amorphous Ga-Zn-O with Ga:Zn = 1:5, Zn atom (neighbours O at 1.92, 1.96 and 2.02 Å; nearest metal Zn at 2.76 Å; 4.76 Å from the defect) with the most spin in its sphere at an O vacancy holding one H (charge 0; as H on metal; the missing O was bonded to 4 Zn; nearest metals Zn at 1.8 Å, Zn at 1.9 Å, Zn at 2.1 Å, Zn at 2.4 Å and Zn at 3.6 Å) / HSE06 on r2SCAN geometries (remark: a learned potential made the glass; this form is never the stable one in HSE06) / site-projected s spin magnetisation (PAW sphere): 0.095 electrons / p-orbital spin population in the atom's PAW sphere: 0.069 electrons / d spin density integrated over the atom's PAW sphere: -0.001 electrons
non-crystalline In–Ga–Zn oxide with [In]:[Ga]:[Zn] = 1:1:2, In atom (neighbours O at 2.04, 2.09, 2.12, 2.16 and 2.17 Å; nearest metal Zn at 3.00 Å; 3.94 Å from the defect) at an O vacancy holding one H (charge 0; as H on metal; the missing O was bonded to 3 In and 1 Zn; nearest metals Zn at 1.9 Å, In at 2.0 Å, In at 2.3 Å, In at 2.6 Å and Zn at 3.7 Å) / r2SCAN (remark: a learned potential made the glass; it may ionize in a larger cell; this form is never the stable one in HSE06) / site-projected s spin magnetisation (PAW sphere): 0.006 electrons / p-orbital spin population in the atom's PAW sphere: 0.004 electrons / d spin density integrated over the atom's PAW sphere: 0.001 electrons